First-principles data

When S(N) in AgNO2 (Imm2, #44) (on 1 of 8 sublattice sites) is calculated with DFT-r2SCAN (remark: doubtful: it includes the strain energy of another functional's geometry), the energy of substitution is -1.69 eV.

We ran DFT-PBE on Au(Ru) in AlCoRuTa (P4mm, #99) (on 1 of 8 sublattice sites) (remark: doubtful: it includes the strain energy of another functional's geometry) and found that its energy of substitution is 1.48 eV.

We ran DFT-PBE on Al substituting for Zn (site 1 of 2) in MgZnO2 (P3m1) (1 in 8) and found that its energy of substitution is -2.45 eV.

We ran PET-MAD-S 1.6 (machine-learned potential) on Ta substituting for Nb in Ti2NbN3 (I4/mmm) (1 in 5) and found that its energy of substitution is -0.03 eV.

When O substituting for N (site 1 of 2) in Sc2InN3 (Immm) (1 in 15) is calculated with MACE-MPA-0 (machine-learned potential), the energy of substitution is -3.12 eV.

When Sb(Se) (site 1 of 3) in Pt2Se6Sn (P-3m1, #164) (on 1 of 24 sublattice sites) is calculated with DFT-PBE (remark: doubtful: it includes the strain energy of another functional's geometry), the energy of substitution is 0.48 eV.

When Pb(Cu) in CuGaTe2 (R-3m, #166) (on 1 of 7 sublattice sites) is calculated with SevenNet-l3i5 (machine-learned potential), the energy of substitution is -0.12 eV.

When Pb(In) (site 2 of 3) in In5Th3 (Cmcm, #63) (on 1 of 20 sublattice sites) is calculated with DFT-PBEsol, the energy of substitution is 0.19 eV.

We ran PET-OMat-S (machine-learned potential) on Nb substituting for Mo in WMoSTe3 (P3m1) (1 in 4) (remark: doubtful: it includes the strain energy of another functional's geometry) and found that its energy of substitution is -0.93 eV.

When Ga(Ge) in C2GeSi2Sn (P3m1, #156) (on 1 of 4 sublattice sites) is calculated with WC (remark: doubtful: it includes the strain energy of another functional's geometry), the energy of substitution is -0.05 eV.

When Cd(In) (next to 1 As and 3 P) in AlAs2In2P (P3m1, #156) (on 1 of 8 sublattice sites) is calculated with DFT-PBE, the energy of substitution is 0.82 eV.

When O(N) in delta′-NNb (P6_3/mmc, #194) (on 1 of 18 sublattice sites) is calculated with SevenNet-l3i5 (machine-learned potential), the energy of substitution is -0.88 eV.